| Crystal | Case | Theory | Remark | Result |
|---|---|---|---|---|
| non-crystalline In–Ga–Zn oxide with [In]:[Ga]:[Zn] = 1:1:2 | In atom (with a share of the trapped electrons; neighbours O at 2.17, 2.20 and 2.36 Å; nearest metal Zn at 2.91 Å; 2.06 Å from the defect) at an O vacancy holding one H (charge -1; as H on metal; the missing O was bonded to 2 In and 2 Zn; nearest metals Zn at 1.7 Å, Zn at 2.0 Å, In at 2.1 Å, In at 2.1 Å and In at 3.1 Å) | LAK ΔSCF on r2SCAN geometries | not checked against measurements; a learned potential made the glass; it may ionize in a larger cell; metals trap two of the electrons, and in HSE06 such forms are almost never as stable as charge +1; without the cell's charged background, about 0.2 eV higher per unit of positive charge | In 3d BE shift vs. mean In BE of the defect-free film -0.54 eV |
| non-crystalline In–Ga–Zn oxide with [In]:[Ga]:[Zn] = 2:1:3 | In atom (with a share of the trapped electrons; neighbours O at 2.18, 2.24, 2.30 and 2.30 Å; nearest metal Zn at 3.05 Å; 1.75 Å from the defect) at an O vacancy (charge 0; the missing O was bonded to 2 In and 1 Zn; nearest metals In at 1.7 Å, In at 2.2 Å, Zn at 2.4 Å, In at 3.0 Å and In at 3.1 Å) | LAK ΔSCF on r2SCAN geometries | not checked against measurements; a learned potential made the glass | In 3d BE shift vs. mean In BE of the defect-free film -0.29 eV |
| non-crystalline In–Ga–Zn oxide with [In]:[Ga]:[Zn] = 3:1:1 | In atom (with a share of the trapped electrons; neighbours O at 2.09, 2.10 and 2.11 Å; nearest metal In at 2.74 Å; 2.12 Å from the defect) at an O vacancy (charge 0; the missing O was bonded to 3 In and 1 Zn; nearest metals In at 1.8 Å, In at 2.1 Å, Zn at 2.4 Å, In at 2.4 Å and Ga at 2.9 Å) | r2SCAN ΔSCF | not checked against measurements; a learned potential made the glass | In 3d BE shift vs. mean In BE of the defect-free film 0.01 eV |
| In2O3 in the amorphous phase | nearest metal to an H on metal at an O vacancy holding two H (charge +2) | LAK ΔSCF on r2SCAN geometries | not checked against measurements; a learned potential made the glass; without the cell's charged background, about 0.2 eV higher per unit of positive charge | average In 3d binding energy shift for 7 sites occupied by In, with respect to the In average in the defect-free film 0.36 eV; minimum In 3d core-level shift (CLS) across 7 In sites, referenced to the mean In binding energy in the defect-free film 0.05 eV; In 3d BE shift vs. the defect-free film's In mean (highest of 7 sites occupied by In) 0.67 eV |
| non-crystalline In–Ga–Zn oxide with [In]:[Ga]:[Zn] = 10:1:1 | In atom (neighbours O at 2.08, 2.10, 2.17, 2.19 and 2.23 Å; nearest metal Zn at 3.15 Å; 2.33 Å from the defect) at an O vacancy (charge +2; the missing O was bonded to 2 In and 1 Zn; nearest metals Zn at 1.9 Å, In at 2.2 Å, In at 2.3 Å, In at 3.2 Å and In at 3.5 Å) | LAK ΔSCF on r2SCAN geometries | not checked against measurements; a learned potential made the glass; without the cell's charged background, about 0.2 eV higher per unit of positive charge | In 3d BE shift vs. mean In BE of the defect-free film 0.43 eV |